crystal  symmetry  case  theory  remark  result
HfV2N3  P21/m  -  MACE-MPA-0 (machine-learned potential)  -  formation energy -1.28 eV per atom
Co3Ni3Ru2Ta2Ti2  #1  -  DFT-r2SCAN  -  volume 13.0 Å³ per atom
CoNbNi2Si5  #44  -  DFT-PBEsol  -  volume 13.6 Å³ per atom
ordered MoS0.2Se0.8Te  #156  -  rev-vdW-DF2  -  volume 22.5 Å³ per atom
Bi2CdGa  #225  -  DFT-PBEsol  -  lowest optical phonon at the zone centre (negative if imaginary) 63.91 cm⁻¹
Nb2P3  #63  -  DFT-PBEsol  -  formation energy -0.63 eV per atom
AgCu3Zn4  #123  -  PET-OMat-S (machine-learned potential)  without LO-TO splitting  highest zone-center phonon frequency 202 cm⁻¹
TaNi7  Fm-3m  +1.5% uniaxial strain along [110]  r²SCAN-L  doubtful  spin polarisation near the Fermi level -53.81 %; largest spin moment on one atom 0.816 μB
ordered WReS2.5Te1.5  #156  -  MACE-MPA-0 (machine-learned potential)  doubtful: it includes the strain energy of another functional's geometry  formation energy -0.32 eV per atom
GaInS2  R-3m  -  DFT-PBEsol  -  elastic constant C44 16.76 GPa; Poisson's ratio (Hill average) 0.350; longitudinal speed of sound in a polycrystal 4.114 km/s; transverse speed of sound in a polycrystal 1.976 km/s; elastic Debye temperature 242.7 K
Br4PbTl2  #12  uniaxial strain ∥ [100]: -3.6%  DD-r²SCANH  doubtful: the cell may not be fully relaxed  computed smallest direct gap 3.556 eV
RuTa7  #229  -  HSE12s  -  volume 17.3 Å³ per atom
β-Mn2V2O7  C2/m  -2.4% biaxial strain in the (001) plane  r²SCAN+SOC  -  net magnetic moment 0.91 μB per atom
CoMnRhSi  #216  (001) plane strained biaxially by -3%  PBEsol+DMFT  -  largest lasting moment of a d shell in the paramagnet 3.512 μB; largest instantaneous moment of a d shell 3.675 μB
Ir4Mn  #166  -  DFT-PBEsol  not the ground state  volume 13.5 Å³ per atom
MgIn2Se2S2  C2  -  DFT (LDA)  -  formation energy -0.86 eV per atom
LiSe2Tm  #166  -  DFT-HSE06  -  largest spin moment on one atom 1.960 μB
Pb2Rh6SnTi3  #71  -  DFT-PBEsol  -  formation energy -0.55 eV per atom
N  #2  -  rev-vdW-DF2  -  mean electron effective mass 1.35 electron masses
ordered ZnSe0.125Te0.875  #25  -  optB88-vdW+U  -  mean electron effective mass 0.09 electron masses
CaPd4In2Sn  R-3m  -  DFT-r2SCAN  -  bulk modulus 102 GPa
AgAu3Bi2In3  #20  -  DFT-r2SCAN  -  density 10.74 g/cm³; mean distance to the nearest neighbour 2.836 Å; lattice constant a 6.791 Å; lattice constant b 19.73 Å; lattice constant c 6.744 Å
AlBa2GeP  #11  fixed Ba2AlSnP cell  DFT-r2SCAN  -  mean distance to the nearest neighbour 2.721 Å; mean distance from the Ge site to its 2 nearest neighbours 2.652 Å
NbRu4Al3  Cmmm  +1.6% biaxial strain in the (100) plane, other dimensions held  DFT-r2SCAN  -  computed band gap 0.00 eV
MgCd2Zn2O5  Cm  -  HISS  -  computed band gap 2.80 eV
Mg2TiVIr2Zn2  P-4m2  -  DFT-r2SCAN  -  volume 14.7 Å³ per atom
Fe2Ga2S5  #164  -  PBEsol+DMFT  not the ground state  largest lasting moment of a d shell in the paramagnet 3.774 μB; largest instantaneous moment of a d shell 3.809 μB
La5Se4Ti  #87  -  DFT-r2SCAN  -  density of states within about 0.2 eV of the Fermi level 0.592 states/eV per atom; spin polarisation near the Fermi level -21.00 %; largest spin moment on one atom 2.538 μB
ordered Sc2In0.5Ga0.5C  #166  -  PET-MAD-S 1.6 (machine-learned potential)  -  elastic constant C44 31.79 GPa; Poisson's ratio (Hill average) 0.283; longitudinal speed of sound in a polycrystal 5.338 km/s; transverse speed of sound in a polycrystal 2.936 km/s; elastic Debye temperature 373.4 K
NiPt2Si  #69  fixed Pt2NiGe cell  MS1  doubtful: the average over energy may be far from the value at the Fermi level itself, and can even change the other way  density of states within about 0.4 eV of the Fermi level 0.566 states/eV per atom
Tl2MoBr5I  I4mm  -  DFT-r2SCAN  -  net magnetic moment 0.22 μB per atom
Ga2N7Sc3Y2  #160  +2.4% biaxial strain in (0001), no Poisson relaxation  SevenNet-l3i5 (machine-learned potential)  -  energy relative to the unstrained cell 18.45 meV/atom; mean in-plane stress, positive in tension 9.877 GPa